Calculated properties

Task: estimate the HSE06 result for Ca(OH)Cl (P63mc).
Answer: computed minimum direct energy gap 6.98 eV

Q: What does PBEsol give for AlGa10ZnZr4 (No. 99)?
A: The total magnetic moment per atom is 0.00 μB/atom.

Q: What does r2SCAN give for AlTc2 (No. 139)?
A: The shear modulus is 133 GPa and the tensile modulus is 338 GPa.

Task: estimate the the study of doping limits (r2SCAN+rVV10, against HSE06's band edges) result for CdSb2Se4 (No. 12).
Answer: p-type dopability limit above the valence band edge 0.41 eV and n-type pinning energy below the CBM 0.52 eV

Task: estimate the RPBE result for Er4S3(01-18) surface (No. 166).
Answer: energy of oxygen adsorption with the revised Perdew–Burke–Ernzerhof (RPBE) functional -2.60 eV

Q: What does r2SCAN+rVV10 give for ZnCd2Se3(010) surface (No. 9)?
A: The VBM depth below vacuum is 6.00 eV.

Task: estimate the HSE06, as a correction to r2SCAN+rVV10 result for the (010) surface of Cd4Te3Se (Pmm2).
Answer: HSE06-calculated ionization energy (IE) 5.76 eV and EA (HSE06) 4.37 eV

Q: What does r2SCAN give for brownmillerite-type AlMnCa2O5(010) surface (remark: on (010), nearest to Al and O)?
A: The r²SCAN barrier height ΔE‡ for dissociating adsorbed H2 is 0.29 eV, the r2SCAN activation energy for H2 dissociation from the gas phase is 0.13 eV and the r2SCAN saddle-point energy for H2 dissociation is 0.13 eV.

Task: estimate the r2SCAN+rVV10 result for SiAs4Se8 (No. 1).
Answer: total magnetic moment per atom 0.00 μB/atom

Task: estimate the r2SCAN result for TaMo8 (I4/mmm).
Answer: density 11.03 g cm⁻³, energy relative to competing phases 3 meV/atom, cohesive energy 5.93 eV per atom and density of states at the Fermi level 0.44 per eV per atom

Task: estimate the r2SCAN result for Na2Zn2C12O12·2H2O (P21/c).
Answer: shear modulus 22 GPa and tensile modulus 57 GPa

Q: What does r2SCAN+U give for W5Li7O16 (No. 1)?
A: The site magnetic moment (max.) is 0.61 μB, the magnetic polarization J is 0.00 T and the min(E_non-FM) − EFM is -15 meV per magnetic atom.

Task: estimate the the study of a defect (r2SCAN, along one configuration coordinate) result for a lead dopant on a tantalum site in NbTaLi2O6 (No. 146).
Answer: full width at half-maximum (FWHM) of the defect-related PL band at 300 K 0.69 eV and HR factor of the defect 21.7

Q: What does r2SCAN give for AlSr3Sb3 (No. 64)?
A: The enthalpy of formation is -1.08 eV per atom.

Task: estimate the HSE06 result for MnMg3Te4 (No. 121).
Answer: computed band gap Eg 3.18 eV

Task: estimate the r2SCAN result for 1:2 ordered perovskite Nb2CaBa3O9.
Answer: mean atomic volume 14.7 Å^3/atom

Task: estimate the r2SCAN result for Al15RuC8 (No. 156).
Answer: total magnetic moment per atom 0.00 μB/atom

Task: estimate the r2SCAN result for PdTi6Ge (No. 200).
Answer: compression modulus 137 GPa

Task: estimate the r2SCAN result for elpasolite-type N2H8NaAlF6(331) surface (remark: perhaps lowered by a distortion).
Answer: γ_surf 0.54 J m⁻²

Q: What does HSE06+D3 give for Sn2BaO3 (No. 15)?
A: The enthalpy of formation is -1.90 eV per atom.

Task: estimate the BEEF-vdW result for Nb5Ge (No. 65).
Answer: computed band gap Eg 0.00 eV

Task: estimate the r2SCAN result for SnIn2Y (No. 123).
Answer: compression modulus 62 GPa

Task: estimate the r2SCAN result for Sc2MnO4 (No. 227).
Answer: mean atomic volume 12.3 Å^3/atom

Task: estimate the r2SCAN+rVV10 result for Sc3BiTe2 (No. 166).
Answer: enthalpy of formation -1.20 eV per atom